First-principles data

| Compound | Symmetry | Case | Method | Remark | Result |
|---|---|---|---|---|---|
| monoclinic arsenic(III) selenide | - | tin replacing arsenic, 4e Wyckoff site, 3 Se neighbours, mean distance 2.42 Å | DD-RSH-CAM | - | distance between Sn and its nearest neighbor Se in the +1 charge state 2.54 Å; distance of the Sn atom from the lattice site, charge +1 0.42 Å; distance between Sn and its nearest neighbor Se in the 0 charge state 2.61 Å; distance of the Sn atom from the lattice site, charge 0 0.12 Å; distance between Sn and its nearest neighbor Se in the -1 charge state 2.68 Å; distance of the Sn atom from the lattice site, charge -1 0.35 Å |
| polar orthorhombic (Pca21) ZrO2 with Sc on 6.25% of the cation sites and compensating vacancies on 1.56% of the O sites | - | (001) film at 0% biaxial strain, one quasi-random Zr30Sc2O63 cell | LDA | not checked against measurements | ⟨ε^S⟩, static relative permittivity 24.5; static dielectric constant normal to the film at fixed strain 26.5; mean electronic dielectric constant 5.44; static dielectric constant along the long a axis at fixed strain 21.0; constant-strain static dielectric constant, b-axis component 26.0; static k value along the polar c axis at fixed strain 26.5 |
| P-doped 4H-SiC (P6₃mc, 3.0×10²¹ cm⁻³, 6.25% of Si sites substituted) | - | periodic array of neutral dopants, site beside 4 C (quasi-cubic), at the undoped r2SCAN lattice, site symmetry 3m | r2SCAN | not checked against measurements; another form is close in energy, and other methods may prefer it | interatomic distance from P averaged over its first nearest neighbors (1NN) 1.838 Å; d_min(P–NN) 1.824 Å; maximum P–ligand bond length 1.843 Å; displacement of the P atom from its ideal lattice site 0.00 Å; average bond length of the replaced host atom before doping 1.885 Å; average linear lattice strain if the cell were allowed to relax -0.168 % |
| reaction V(NH2)2(g) + e⁻ → V(NH2)⁺(g) + NH2(g) + 2e⁻ | - | - | r²SCAN-D4//ωB97X-D3(BJ) | not checked against measurements | thermochemical onset at 0 K 10.32 eV |
| CHCCHCHCCH(ads) on W(110) | - | - | RPBE//rev-vdW-DF2 | the same calculation in rev-vdW-DF2 missed its lab check | adsorption energy E_ads (negative = bound) -7.05 eV; energy of formation from CH4(g) and H2(g) 4.73 eV |
| a-In-Zn-O with an In:Zn atomic ratio of 1:3 | - | - | DD-RSH-CAM (Thomas-Fermi range) | a learned potential made the glass; this method's gaps are too wide, to judge by measurements; larger cells give narrower gaps | computed band gap counting localized tail states as band states 3.62 eV |
| hydroxylated (101) surface of α-cristobalite SiO2, initially with 4.9 single silanol groups nm⁻², after adsorbing 3.7 HCl nm⁻² | - | reaction HCl(g) → HCl(surface, split or whole), periodic surface cell, 1.63 nm² in area | rev-vdW-DF2//r²SCAN+rVV10 | not checked against measurements | average reaction energy from zero to this coverage -0.49 eV; coverage-averaged reaction energy, 2.5 nm⁻² → this coverage -0.48 eV |
| CH3CH2CH2(a) → CH3CHCH2(a) + H(a) on the Mo(110) facet | - | - | optB88-vdW//rev-vdW-DF2 | not checked against measurements | ΔE_r (each adsorbed species calculated separately) -0.46 eV |
| bare ruthenium(0001) | - | reaction [CH2O3S]H* + RuO4 → [CH2O3S]ORuO2(OH)* at a full inhibitor layer of methanesulfonic acid (bound by MeSO3H → CH3SO3* + ½ H2; 5.7 per nm²), 1.57 nm² surface unit cell, gas-phase pressure of 10 Pa | transition-state theory on optB88-vdW//r²SCAN+rVV10 | not checked against measurements; each molecule is taken to wait as the bound ion; the adsorbed precursor is ionized, so this holds only at about one per cell; with estimated vibrations | Arrhenius activation energy E_a with the adsorbed state as initial state, T = 250 °C 1.42 eV; common logarithm of the forward reaction rate coefficient (per second, from the adsorbed state) at 250 °C -2.3 |
| O vacancy in a stack of orthorhombic Hf0.5Zr0.5O2 between W(001) electrodes | - | sheet concentration of 7.5×10¹³ cm⁻² in orthorhombic-phase Hf0.5Zr0.5O2, 4.0 Å from the electrode's outer atomic plane at interface 2, site with bonds to 1 Hf and 2 Zr | HSE06 | one site in one model; not checked against measurements | E^f at E_F of the metal electrode, vs. O2 molecules 5.99 eV; gettering energy of this site's O into interior interstitial sites of the electrode (negative = favorable) 6.03 eV; E(O moved to nearer interface) − E(O at this site) 1.25 eV |
| complex formation step Zn(HO2)2(H2O)3 + HO2⁻ ⇄ Zn(HO2)3(H2O)2⁻ + H2O in aqueous medium | - | ligand, in any protonation state: peroxide | ωB97M-V/SMD//B3LYP-D4 with no outer waters | this method missed its lab check; the method's mean absolute error on like measurements is 8.1 log units | log10 K_assoc at T = 25 °C 7.6; standard Gibbs free energy of reaction at 25 °C -43.3 kJ mol⁻¹ |
| the gas-phase reaction GaMe2I → GaMeI + Me | - | - | ωB97M-V//PBE0-D3(BJ) | not checked against measurements | bond dissociation enthalpy (BDE) at 298 K 306.8 kJ mol⁻¹; free energy change ΔG for the reaction at 298 K, 1 bar 260 kJ mol⁻¹; free energy change ΔG for the reaction at 500 K, 1 bar 227 kJ mol⁻¹; free energy change ΔG for the reaction at 700 K, 1 bar 194 kJ mol⁻¹ |
| clean Si(001)-(2×1) apart from the reaction site | - | reaction Cl* + H* → HCl(g) (recombinative desorption) at neighbouring atoms of two dimers in one row (Si-Cl and C-H), slab model with a 2.36 nm² lateral cell | HSE06-D3(BJ)//r²SCAN+rVV10 | not checked against measurements; a state with two lone dangling bonds may have a lower, spin-polarized form; other bonds change too; the surface rearranged as it relaxed | energy change of reaction, final state = separated products 2.85 eV; reaction energy ΔE before by-product desorption, products adsorbed 2.56 eV; E_des of the gaseous product 0.29 eV |
| near-interface O vacancy in HfO2/Si(001) | - | lower Si(001)/a-HfO2 interface (interface 2), 3.2 Å into the a-HfO2, site bonded to 3 Hf | HSE06 | one site in one model; this method missed its lab check | vertical charge transition level above the Si VBM (charge 0 → +1) 0.16 eV; reorganization energy in the final charge state, q = 0 → +1 0.90 eV; ΔQ = (Σ m_i ΔR_i²)^½ between charge states +1 and 0 4.4 amu^½ Å |
| TlCu2Te2 | I4/mmm | r2SCAN structure | HSE06 + Boltzmann transport with a constant relaxation time | the same calculation in r2SCAN missed its lab check on Hall coefficients for a constant mean free path; the mean Hall coefficient's sign depends on the scattering that is assumed; so anisotropic that a polycrystal's value can lie far from the mean | ordinary R_H at 295 K (H ∥ a, low-field limit, negative if electron-like) -2.44 ×10⁻¹⁰ m³/C; ordinary Hall coefficient R_0 in the low-field limit (T = 295 K, H ∥ c, negative for electrons) 2.21 ×10⁻¹⁰ m³/C; ordinary R_H at 295 K (low-field limit, directional average, negative if electron-like) -0.887 ×10⁻¹⁰ m³/C |
| amorphous oxide with a metal composition of In:Ga:Zn = 10:1:1 | - | O atom (bonded to 2 In and 1 Ga; 3.07 Å from the defect) at an O vacancy (charge 0; the missing O was bonded to 3 In; nearest metals In at 1.7 Å, In at 2.1 Å, In at 2.1 Å, In at 3.1 Å and In at 3.6 Å) | HSE06 on r²SCAN geometries | such values missed their lab check; a learned potential made the glass | C_Q(¹⁷O) 5.22 MHz |
| aluminium nitride (AlN) | - | silicon replacing aluminum, charge 0, spin 1/2, about Cs symmetry, nucleus: Al with 4 N at 1.88 to 1.91 Å, 5.22 Å from the atom with the most spin, mean of 2 alike | r²SCAN on HSE06 geometries | this charge is never the stable one; the isotropic part lacks core polarization | isotropic component of the aluminum-27 hyperfine interaction 34.4 MHz; ²⁷Al dipolar hyperfine coupling b (A_∥ = a_iso + 2b) 1.07 MHz |
| gas-phase ion-pair formation e⁻ + HfCl3(OMe) → HfCl3⁻ + OCH3⁺ (rearranged) + e⁻ | - | - | PBE0-D3(BJ)//ωB97X-D3(BJ) | not checked against measurements | thermochemical onset at 0 K 11.35 eV |
| ZrO2 (polar orthorhombic, No. 29) doped with Y and Ta on 6.25% and 6.25% of the cation sites respectively | - | (001) film, equibiaxial strain -2%, one SQS realization, cell contents Zr28Y2Ta2O64 | r²SCAN+rVV10 | - | effective coordination number of oxygen 3.4; mean interatomic distance from O to its bonded neighbors 2.125 Å |
| aluminum-doped ZrO2 in the polar Pca2_1 phase, Al on 6.25% of cation sites with compensating V_O on 1.56% of O sites | - | (001) thin film, in-plane biaxial strain -2%, one Zr30Al2O63 quasirandom supercell, homogeneous ferroelectric switching with the path passing through the tetragonal polymorph | LDA | not checked against measurements | ferroelectric switching barrier 47.9 meV per formula unit; ΔE between final and initial polarization states, E_final − E_initial, with dopants kept on their original sites 44.5 meV per formula unit; c-axis spontaneous polarization, half the polarization change on switching 50.5 μC/cm² |
| first transition state for cleavage of the Si–O bond in the SiO2 cluster model Si(OH)2F-OSi(OH)3 by OH⁻ in aqueous solution | - | 2 further explicit waters, etchant at 1 mol/L, associative path; at this point: Si-O forms and H transfer | B3LYP-D4/C-PCM | - | internuclear distance of the scissile Si–O bond to the leaving group 1.651 Å; magnitude of the unstable-mode frequency 351 1/cm; silicon–oxygen separation along the forming bond 1.984 Å; angle θ between the incipient bond and the bond to the leaving group (LG) 87 ° |
| slab model of the orthorhombic Pca21 HfO2 (101) surface (free-standing, 8 cation layers) | - | P ∥ c, 1 H2O(ads) per face and 1 H⁺ transferred (+ face → − face) per 36 Å² cell | r²SCAN+rVV10 | not checked against measurements | mean Bader charge of the cations in cation layer 1 from the face the polarization points toward 2.60 e; mean Bader charge of the cations in cation layer 2 from the face the polarization points toward 2.65 e; mean Bader charge of the cations in cation layer 3 from the face the polarization points toward 2.67 e; mean Bader charge of the cations in cation layer 4 from the face the polarization points toward 2.66 e; mean Bader charge of the cations in cation layer 5 from the face the polarization points toward 2.66 e; mean Bader charge of the cations in cation layer 6 from the face the polarization points toward 2.66 e |
| single Bi atom on freestanding 1H-MoSe2 monolayer with an Se divacancy formed by removing the top and bottom Se atoms of one column | - | - | rev-vdW-DF2 on r²SCAN+rVV10 geometries | not checked against measurements | out-of-plane migration barrier through the layer from the landing site 2.55 eV |
| hydrogen-passivated Si(100)-2×1 surface with a single H on every dimer atom | - | C atom (in CO2; bonded to 2 O, and to Si of the surface) of reacted CO2 (inserted into a surface Si-Si bond), at a coverage of 0.85/nm² | HSE06 ΔSCF on r²SCAN+rVV10 geometries | other products may be lower; less sure, as electrons probably drifted into a level that the hole pulls down | E_B(C 1s) (adsorbate-free surface E_vac = 0, calibrated to one experimental line) 292.34 eV |